When the (010) surface of Ag2InGaTe2Se2 [Pc] is calculated with r2SCAN, the ionization potential is 5.6 eV.
When CdI2-type TiTe2 is calculated with r2SCAN, the magnetization M is 0.0 Bohr magnetons per atom.
We ran r²SCAN+U on RbCuO [I4/mmm] and found that its density is 4.20 g/cm³.
We ran r²SCANh on trigonal Ta2CaO6 [P-31m] and found that its calculated band gap Eg is 5.7 eV. When Ta2CaO6 (phase not stated) is measured, the band gap is 4.0 eV.
When MnAlSi [I4mm] is calculated with HSE06 with spin-orbit coupling where it matters, averaged at 300 K, over all directions, the average hole effective mass (HSE06) is 1.30 m_0.
We ran r²SCAN+U on triclinic SnNiGe2O7 [P1] (remark: the magnetic order is undecided) and found that its highest magnetic moment on any atom is 1.72 Bohr magnetons, its saturation magnetization is 0.00 T and its lowest energy among non-FM spin configurations, referenced to FM is 0.0 meV per magnetic atom.
When orthorhombic Pd4H3 [Cmmm] is calculated with r2SCAN, the ΔHf is -0.1 eV/atom.
When cubic ZnNi2Ti [Fm-3m] is calculated with Meep, on r²SCAN, the wire-grid PER at 365 nm is 38.4 dB and the WGP transmission T (λ = 365 nm) is 66 %.
When the (331) surface of cubic BiMgLa2 [Fm-3m] is calculated with r2SCAN (remark: perhaps lowered by a distortion), the surface energy γ is 0.6 J m-2.
We ran strained cells' stresses (r²SCAN) on orthorhombic VBiCa2O6 [Cmc2_1] and found that its longitudinal modulus CL as entered in AMSET is 110 GPa.
We ran r²SCAN+U, with HSE06's ε∞ on orthorhombic TiFe2O5 [Cmcm] and found that its highest optical phonon frequency for q → 0 including the nonanalytic term is 847 cm^-1 and its largest principal refractive index is 2.29.
We ran perturbation theory (r²SCAN) on SnCoNb half-Heusler (temperature: 300, bands: hse06, carriers: holes, doping: 19) and found that its electronic dielectric constant supplied to AMSET is 22.0.
When the (100) surface of tetragonal RhRu4FeSc4 [P4/m] is calculated with r2SCAN, the surface energy γ is 2.2 J m-2.
When antiperovskite Rb3AuO [Pm-3m] is calculated with r2SCAN, the density is 4.66 g/cm³, the E_compound − E_competing phases is 20 meV/atom and the cohesive energy per atom is 2.45 eV/atom.
When monoclinic Cu2BaO4 [C2/m] is calculated with r²SCAN+U, the bulk modulus is 60 GPa.
We ran r2SCAN on monoclinic AuCs2PO4 [Cc] and found that its ΔHf is -1.9 eV/atom.
We ran r2SCAN on the (101) surface of tetragonal NiLi2Si [P4_2/mmc] (without spin polarization) and found that its surface energy γ is 1.0 J m-2.
When tetragonal BeCa2N2 [I4/mmm] (temperature: 300) is calculated with r2SCAN, the κL along c at 300 K (r2SCAN-BTE) is 12.33 W/(m·K).
When hexagonal ordered ZrSe0.25S0.75 [P-6m2] is calculated with r2SCAN, the calculated band gap Eg is 0.0 eV.
We ran r²SCAN+U on brannerite V2CdO6 and found that its shear modulus μ is 46 GPa and its Young's modulus (Y) is 117 GPa.
When TaNb3C4 [Pm-3m] is calculated with PBEsol with the coupling to phonons, the γ is 11.61 mJ/(mol K²).
We ran r2SCAN on monoclinic TaTi4N5 [C2/m] and found that its magnetization M is 0.0 Bohr magnetons per atom.
We ran r2SCAN on tetragonal PdMnMg [P4/nmm] and found that its density is 6.32 g/cm³, its E_compound − E_competing phases is 56 meV/atom, its cohesive energy per atom is 3.44 eV/atom and its D(EF) is 0.42 per eV per atom.
We ran isotropic Eliashberg theory in PBEsol on rhombohedral Nb2B2C [R-3m] and found that its isotropic Migdal–Eliashberg critical temperature is 9.8 K.